At the r²SCAN level, PdSrO3 (#12) (remark: without LO-TO splitting) shows a top zone-centre optical mode of 619 1/cm. At the HSE level, Ga4Ca2Sr (#71) (ε_biax = +3.6% in the (001) plane) (remark: doubtful: differences from other cells or methods may come from unequal k-meshes, smearings or other settings; without LO-TO splitting) shows a top zone-centre optical mode of 194 1/cm. At the r2SCAN+D3(BJ) level, BiZnI (#63) (under uniaxial strain of +1.6% in the [001] direction, other dimensions fixed) (remark: without LO-TO splitting) shows a top zone-centre optical mode of 191 1/cm. According to PET-OMat-S (machine-learned potential), Pd7Ti (#225) (ε_biax = +1.5% in the (001) plane) (remark: without LO-TO splitting) has a top zone-centre optical mode of 218 1/cm. At the r2SCAN+D3(BJ) level, Zr3SeTe5 (#156) (ε_biax = +0.8% in the (0001) plane) (remark: without LO-TO splitting) shows a top zone-centre optical mode of 230 1/cm. According to r²SCAN, VCa5O6 (#12) (remark: not the ground state; without LO-TO splitting) has a top zone-centre optical mode of 491 1/cm. At the GGA-PBEsol level, Co2MnGe (#225) (under uniaxial strain of +1.6% in the [111] direction, other dimensions fixed) (remark: without LO-TO splitting) shows a top zone-centre optical mode of 273 1/cm. At the r²SCAN level, Al2Cu3Co (#65) (remark: without LO-TO splitting) shows a top zone-centre optical mode of 339 1/cm. According to MACE-MPA-0 (machine-learned potential), Cu3Ti (#139) (using the TiAl3 cell parameters) (remark: without LO-TO splitting) has a top zone-centre optical mode of 173 1/cm. At the r²SCAN level, Y2GaInN4 (#160) (+1.2% strain applied along the [11-20] axis) (remark: without LO-TO splitting) shows a top zone-centre optical mode of 660 1/cm. At the GGA-PBEsol level, Al6NP2As3 (#156) (remark: without LO-TO splitting) shows a top zone-centre optical mode of 685 1/cm. At the GGA-PBEsol level, VPbAsO6 (#149) (remark: without LO-TO splitting) shows a top zone-centre optical mode of 703 1/cm. According to r²SCAN, CsNaCdO2 (C2/m) (remark: without LO-TO splitting) has a top zone-centre optical mode of 466 1/cm. At the GGA-PBEsol level, InGaMgSe2Te2 (#5) (remark: without LO-TO splitting) shows a top zone-centre optical mode of 256 1/cm. According to HSE, La3PS2 (#71) (using the Y3PS2 cell parameters) (remark: without LO-TO splitting) has a top zone-centre optical mode of 351 1/cm. According to HSE, ZnNaRbF6 (#149) (remark: doubtful: a missing or small moment may come from starting with too little spin, or none; without LO-TO splitting) has a top zone-centre optical mode of 474 1/cm.